{"compound": "polar orthorhombic (Pca21) Hf0.5Zr0.5O2 with Er on 18.8% of the cation sites and compensating vacancies on 4.69% of the O sites", "system": "stress-free, one quasi-random Hf13Zr13Er6O61 cell, single domain, axis 1 the long one and 3 along the polarization as counted from fluorite", "method": "HSE06", "remark": "not checked against measurements; the polar phase is strongly distorted; a more distorted form of the stress-free polar phase is lower; functionals disagree widely", "piezoelectric constant e33 [C/m²]": -0.49}
{"compound": "wz-ZnO with a cation-site Be concentration of 50%", "system": "stress-free, one quasi-random Zn24Be24O48 cell, single domain", "method": "r2SCAN", "remark": "not checked against measurements; functionals disagree widely", "piezoelectric constant e33 [C/m²]": 0.53}
{"compound": "wurtzite GaN with Mg on 16.7% of the cation sites and Ti on 16.7% of the cation sites", "system": "(0001) film at -2% biaxial strain, one quasi-random Ga32Mg8Ti8N48 cell, single domain", "method": "r2SCAN", "remark": "not checked against measurements", "piezoelectric constant e33 [C/m²]": 0.67, "piezoelectric constant e31 [C/m²]": -0.56, "piezoelectric constant e15 [C/m²]": -0.33, "piezoelectric constant e31,f of a clamped film [C/m²]": -0.79}
{"compound": "Hf₀.₅Zr₀.₅O₂:Ti (Pca2₁, Ti on 12.5% of cation sites)", "system": "(001) film at 0% biaxial strain, one quasi-random Hf14Zr14Ti4O64 cell, single domain, axis 1 the long one and 3 along the polarization as counted from fluorite", "method": "LDA", "remark": "not checked against measurements", "piezoelectric constant e33 [C/m²]": -1.88, "piezoelectric constant e31 [C/m²]": -2.13, "piezoelectric constant e32 [C/m²]": -1.93, "piezoelectric constant e15 [C/m²]": -0.39, "piezoelectric constant e24 [C/m²]": 0.85}
{"compound": "polar orthorhombic (Pca21) ZrO2", "system": "(111) film at +2% biaxial strain, single domain, axis 1 the long one and 3 along the polarization as counted from fluorite", "method": "PBEsol", "remark": "not checked against measurements", "piezoelectric constant e33 [C/m²]": -1.53, "piezoelectric constant e31 [C/m²]": -2.42, "piezoelectric constant e32 [C/m²]": -2.03, "piezoelectric constant e15 [C/m²]": -0.41, "piezoelectric constant e24 [C/m²]": 0.82}
{"compound": "polar orthorhombic (Pca2_1) Hf₀.₅Zr₀.₅O₂, Y on 3.12% of cation sites, Ga on 3.12% of cation sites, compensating O vacancies on 1.56% of O sites", "system": "stress-free, one quasi-random Hf15Zr15YGaO63 cell, single domain, axis 1 the long one and 3 along the polarization as counted from fluorite", "method": "PBEsol", "remark": "not checked against measurements", "piezoelectric constant e33 [C/m²]": -1.19, "piezoelectric constant e31 [C/m²]": -1.22, "piezoelectric constant e32 [C/m²]": -1.37, "piezoelectric constant e15 [C/m²]": -0.16, "piezoelectric constant e24 [C/m²]": 0.76}
{"compound": "polar Pca2₁ HfO₂ with cation-site Al and anion-site F fractions of 6.25% and 3.12% respectively", "system": "stress-free, one quasi-random Hf30Al2O62F2 cell, single domain, axis 1 the long one and 3 along the polarization as counted from fluorite", "method": "r²SCAN+rVV10", "remark": "not checked against measurements", "piezoelectric constant e33 [C/m²]": -1.58, "piezoelectric constant e31 [C/m²]": -2.20, "piezoelectric constant e32 [C/m²]": -1.44, "piezoelectric constant e15 [C/m²]": -0.72, "piezoelectric constant e24 [C/m²]": 0.66}
{"compound": "polar orthorhombic (Pca21) HfO2 with Ca on 3.12% of the cation sites and compensating vacancies on 1.56% of the O sites", "system": "(001) film at 0% biaxial strain, one quasi-random Hf31CaO63 cell, single domain, axis 1 the long one and 3 along the polarization as counted from fluorite", "method": "PBEsol", "remark": "not checked against measurements", "piezoelectric constant e33 [C/m²]": -1.22, "piezoelectric constant e31 [C/m²]": -1.33, "piezoelectric constant e32 [C/m²]": -1.38, "piezoelectric constant e15 [C/m²]": -0.20, "piezoelectric constant e24 [C/m²]": 0.62}
{"compound": "polar orthorhombic (Pca21) ZrO2 with Al on 6.25% of the cation sites, Ge on 3.12% of the cation sites and compensating vacancies on 1.56% of the O sites", "system": "stress-free, one quasi-random Zr29Al2GeO63 cell, single domain, axis 1 the long one and 3 along the polarization as counted from fluorite", "method": "r²SCAN+rVV10", "remark": "not checked against measurements; the polar phase is strongly distorted", "piezoelectric constant e33 [C/m²]": -1.47, "piezoelectric constant e31 [C/m²]": -1.25, "piezoelectric constant e32 [C/m²]": -2.04, "piezoelectric constant e15 [C/m²]": -0.17, "piezoelectric constant e24 [C/m²]": 1.05}
{"compound": "wz-Al₀.₆₇Sc₀.₃₃N with a cation-site In concentration of 12.5%", "system": "stress-free, one quasi-random Al26Sc16In6N48 cell, single domain", "method": "HSE06", "remark": "not checked against measurements", "piezoelectric constant e33 [C/m²]": 2.31, "piezoelectric constant e31 [C/m²]": -0.68, "piezoelectric constant e15 [C/m²]": -0.26, "piezoelectric constant e31,f of a clamped film [C/m²]": -2.08}
{"compound": "wz-BeO with a cation-site Zn concentration of 50%", "system": "stress-free, one quasi-random Be24Zn24O48 cell, single domain", "method": "r2SCAN", "remark": "not checked against measurements", "piezoelectric constant e33 [C/m²]": 1.08, "piezoelectric constant e31 [C/m²]": -0.42, "piezoelectric constant e15 [C/m²]": -0.25, "piezoelectric constant e31,f of a clamped film [C/m²]": -0.83}
{"compound": "polar o-HfO₂ with 6.25% of the cations replaced by In and 1.56% of the O sites left vacant as compensation", "system": "(111) film at +2% biaxial strain, one quasi-random Hf30In2O63 cell, single domain, axis 1 the long one and 3 along the polarization as counted from fluorite", "method": "r2SCAN", "remark": "not checked against measurements", "piezoelectric constant e33 [C/m²]": -1.40, "piezoelectric constant e31 [C/m²]": -2.92, "piezoelectric constant e32 [C/m²]": -1.67, "piezoelectric constant e15 [C/m²]": -0.47, "piezoelectric constant e24 [C/m²]": 0.52}
{"compound": "wz-AlN:Ca,Ti with 8.33% Ca and 8.33% Ti as percentages of all cation sites", "system": "(0001) film at -2% biaxial strain, one quasi-random Al40Ca4Ti4N48 cell, single domain", "method": "r2SCAN", "remark": "not checked against measurements", "piezoelectric constant e33 [C/m²]": 1.20, "piezoelectric constant e31 [C/m²]": -0.62, "piezoelectric constant e15 [C/m²]": -0.45, "piezoelectric constant e31,f of a clamped film [C/m²]": -1.03}
{"compound": "wz-GaN:Zn,Hf with 16.7% Zn and 16.7% Hf as percentages of all cation sites", "system": "stress-free, one quasi-random Ga32Zn8Hf8N48 cell, single domain", "method": "PBEsol", "remark": "not checked against measurements", "piezoelectric constant e33 [C/m²]": 1.58, "piezoelectric constant e31 [C/m²]": -0.50, "piezoelectric constant e15 [C/m²]": -0.26, "piezoelectric constant e31,f of a clamped film [C/m²]": -1.18}
{"compound": "polar o-HfO₂ with 6.25% of the cations replaced by Er and 1.56% of the O sites left vacant as compensation", "system": "(111) film at -2% biaxial strain, one quasi-random Hf30Er2O63 cell, single domain, axis 1 the long one and 3 along the polarization as counted from fluorite", "method": "r²SCAN+rVV10", "remark": "not checked against measurements", "piezoelectric constant e33 [C/m²]": -1.63, "piezoelectric constant e31 [C/m²]": -0.95, "piezoelectric constant e32 [C/m²]": -1.46, "piezoelectric constant e15 [C/m²]": -0.09, "piezoelectric constant e24 [C/m²]": 0.68}
{"compound": "wz-Al₀.₆₇Sc₀.₃₃N with a cation-site Gd concentration of 16.7%", "system": "stress-free, one quasi-random Al24Sc16Gd8N48 cell, single domain", "method": "r2SCAN", "remark": "not checked against measurements", "piezoelectric constant e33 [C/m²]": 2.60, "piezoelectric constant e31 [C/m²]": -0.74, "piezoelectric constant e15 [C/m²]": -0.26, "piezoelectric constant e31,f of a clamped film [C/m²]": -2.55}
{"compound": "wz-AlN:Mg,Ta with 16.7% Mg and 8.33% Ta as percentages of all cation sites", "system": "(0001) film at +2% biaxial strain, one quasi-random Al36Mg8Ta4N48 cell, single domain", "method": "PBEsol", "remark": "not checked against measurements", "piezoelectric constant e33 [C/m²]": 2.51, "piezoelectric constant e31 [C/m²]": -0.51, "piezoelectric constant e15 [C/m²]": -0.17, "piezoelectric constant e31,f of a clamped film [C/m²]": -1.88}
{"compound": "polar orthorhombic Pca2_1 phase of HfO₂ with 12.5% of its cations replaced by La clustered on neighbouring sites and 3.12% of its O sites vacant for charge compensation", "system": "stress-free, Hf28La4O62 cell, single domain, axis 1 the long one and 3 along the polarization as counted from fluorite", "method": "PBEsol", "remark": "not checked against measurements; the polar phase is strongly distorted; functionals disagree widely", "piezoelectric constant e33 [C/m²]": -0.73}
{"compound": "wurtzite GaN with Sc on 8.33% of the cation sites", "system": "(0001) film at -2% biaxial strain, one quasi-random Ga44Sc4N48 cell, single domain", "method": "r2SCAN", "remark": "not checked against measurements", "piezoelectric constant e33 [C/m²]": 0.60, "piezoelectric constant e31 [C/m²]": -0.60, "piezoelectric constant e15 [C/m²]": -0.39, "piezoelectric constant e31,f of a clamped film [C/m²]": -0.77}
{"compound": "wz-GaN with a cation-site Y concentration of 50%", "system": "stress-free, one quasi-random Ga24Y24N48 cell, single domain", "method": "r²SCAN+rVV10", "remark": "not checked against measurements", "piezoelectric constant e33 [C/m²]": 2.56, "piezoelectric constant e31 [C/m²]": -0.71, "piezoelectric constant e15 [C/m²]": -0.18, "piezoelectric constant e31,f of a clamped film [C/m²]": -2.50}
{"compound": "wz-GaN with a cation-site In concentration of 16.7%", "system": "(0001) film at +2% biaxial strain, one quasi-random Ga40In8N48 cell, single domain", "method": "r2SCAN", "remark": "not checked against measurements", "piezoelectric constant e33 [C/m²]": 1.09, "piezoelectric constant e31 [C/m²]": -0.25, "piezoelectric constant e15 [C/m²]": -0.20, "piezoelectric constant e31,f of a clamped film [C/m²]": -0.55}
{"compound": "wz-GaN:Be,Si with 16.7% Be and 16.7% Si as percentages of all cation sites", "system": "stress-free, one quasi-random Ga32Be8Si8N48 cell, single domain", "method": "r²SCAN+rVV10", "remark": "not checked against measurements", "piezoelectric constant e33 [C/m²]": 0.64, "piezoelectric constant e31 [C/m²]": -0.27, "piezoelectric constant e15 [C/m²]": -0.19, "piezoelectric constant e31,f of a clamped film [C/m²]": -0.41}
{"compound": "wz-AlN with a cation-site Sc concentration of 41.7%", "system": "(0001) film at +1% biaxial strain, one quasi-random Al28Sc20N48 cell, single domain", "method": "LDA", "remark": "not checked against measurements; functionals disagree widely", "piezoelectric constant e33 [C/m²]": 4.19}
{"compound": "polar orthorhombic HfO₂ (Pca2₁) with N on 3.12% of anion sites, charge-compensated by vacancies on 1.56% of O sites", "system": "stress-free, Hf32O61N2 cell, single domain, axis 1 the long one and 3 along the polarization as counted from fluorite", "method": "r²SCAN+rVV10", "remark": "not checked against measurements", "piezoelectric constant e33 [C/m²]": -1.09, "piezoelectric constant e31 [C/m²]": -1.33, "piezoelectric constant e32 [C/m²]": -1.28, "piezoelectric constant e15 [C/m²]": -0.17, "piezoelectric constant e24 [C/m²]": 0.62}